Computed values

Compound  Symmetry  Case  Method  Remark  Defect formation energy [eV]
trigonal Zn$_2$CaSrSi$_2$  P$\bar{3}$m1, No. 164  neutral silicon self-interstitial, vs. pure elements, 24 atoms/cell  PBEsol  -  1.94
triclinic GaInZnSe$_3$Te  P1, No. 1  neutral indium self-interstitial, vs. pure elements, 35 atoms/cell  r2SCAN+D4  doubtful: it includes the strain energy of another functional's geometry  2.13
cubic ZnPtHfMg  F$\bar{4}$3m, No. 216  neutral antisite hafnium on the platinum sublattice, vs. pure elements, 32 atoms/cell  r2SCAN+SOC  doubtful: it includes the strain energy of another functional's geometry  4.62
cubic PdFr$_2$H$_6$  Fm$\bar{3}$m, No. 225  neutral hydrogen self-interstitial, vs. pure elements, 36 atoms/cell  MS0  doubtful: it includes the strain energy of another functional's geometry  2.22
trigonal SrH$_2$S$_2$  P$\bar{3}$m1, No. 164  neutral vacancy on the strontium sublattice, vs. pure elements, 45 atoms/cell  vdW-DF-C09  doubtful: it includes the strain energy of another functional's geometry  7.86
hexagonal V$_3$NbTa$_2$N$_6$  P$\bar{6}$, No. 174  neutral vacancy on the vanadium sublattice (3-fold site), vs. pure elements, 36 atoms/cell  PET-MAD-S 1.6 (machine-learned potential)  -  4.26
rhombohedral Al$_3$MoSc$_2$  R$\bar{3}$m, No. 166  neutral antisite molybdenum on the scandium sublattice, vs. pure elements, 24 atoms/cell  PET-MAD-S 1.6 (machine-learned potential)  -  1.51
cubic InSc$_3$S  Pm$\bar{3}$m, No. 221  neutral vacancy on the scandium sublattice, vs. pure elements, 40 atoms/cell  PBEsol  doubtful  1.18
rhombohedral MoTa$_3$S$_7$Se  R3m, No. 160  neutral vacancy on the tantalum sublattice (site 3 of 3), vs. pure elements, 36 atoms/cell  HSE06+D3(BJ)  doubtful: it includes the strain energy of another functional's geometry  6.81
tetragonal Zn$_2$AgZr  P4/mmm, No. 123  neutral antisite zirconium on the silver sublattice, vs. pure elements, 32 atoms/cell  HSE06  doubtful: it includes the strain energy of another functional's geometry  0.34
monoclinic Au$_2$K$_3$RbSb$_2$  Pm, No. 6  neutral vacancy on the gold sublattice, vs. pure elements, 32 atoms/cell  HSE06  doubtful: it includes the strain energy of another functional's geometry  1.50
trigonal NbTaZr$_2$Te$_8$  P$\bar{3}$m1, No. 164  neutral vacancy on the zirconium sublattice, vs. pure elements, 36 atoms/cell  r2SCAN+D3(BJ)  -  5.13
tetragonal ordered Ge$_{0.4}$Si$_{0.6}$  I$\bar{4}$m2, No. 119  neutral silicon self-interstitial, germanium-rich, 30 atoms/cell  TPSS  doubtful: it includes the strain energy of another functional's geometry  3.54
In2SnGeTe4  P2/m  neutral Ge-on-In antisite (site 2 of 2), 32-atom cell, from the pure elements  PBEsol  -  0.35
tetragonal CoFe$_3$  I4/mmm, No. 139  neutral vacancy on the iron sublattice (site 2 of 3), iron-rich, 32 atoms/cell  SevenNet-0 (machine-learned potential)  -  1.45
trigonal Al$_4$Cu$_2$AgIr  P3m1, No. 156  neutral oxygen interstitial, vs. pure elements, 32 atoms/cell  PBEsol  -  -2.39
tetragonal Ga$_2$ZnY  P4/mmm, No. 123  neutral yttrium self-interstitial, vs. pure elements, 32 atoms/cell  PET-OMAD-S (machine-learned potential)  -  -1.17
tetragonal Al$_2$Cu$_2$Ca  I4/mmm, No. 139  neutral vacancy on the aluminum sublattice (4-fold site), vs. pure elements, 30 atoms/cell  PBEsol  -  1.76
PdPtTe$_3$Se  -  neutral vacancy on the selenium sublattice in a sheet, vs. pure elements, 24 atoms/cell  PET-MAD-S 1.6 (machine-learned potential)  doubtful: it includes the strain energy of another functional's geometry  0.57
HgZn4STe4  Cm  neutral Zn vacancy (next to 4 Te), 30-atom cell, from the pure elements  PBEsol  doubtful  2.12
tetragonal InAg$_2$Zr  P4mm, No. 99  neutral antisite indium on the zirconium sublattice, vs. pure elements, 32 atoms/cell  PET-OMat-S (machine-learned potential)  -  0.19
rhombohedral Al$_2$GaSc$_2$N$_5$  R$\bar{3}$m, No. 166  neutral antisite aluminum on the gallium sublattice, vs. pure elements, 40 atoms/cell  PBEsol  -  -2.31
tetragonal Zn$_7$NiY$_2$  P$\bar{4}$m2, No. 115  neutral vacancy on the zinc sublattice (site 5 of 5), vs. pure elements, 30 atoms/cell  r2SCAN  -  0.96
tetragonal AuPd$_3$La$_2$Sb$_4$  P$\bar{4}$m2, No. 115  neutral vacancy on the antimony sublattice (site 2 of 3), vs. pure elements, 30 atoms/cell  HSE06  doubtful: it includes the strain energy of another functional's geometry  1.02